Crystal; Symmetry; Method; Average volume per atom [Å3/atom]
tetragonal CuVSi; P4/nmm, no. 129; r²SCAN; 12.5
tetragonal WHfO₅; P4/nmm, no. 129; r2SCAN+rVV10; 14.7
tetragonal Mg₂O; P4/nmm, no. 129; r²SCAN; 13.5
YThPaAs4; I212121; r2SCAN+rVV10; 23.3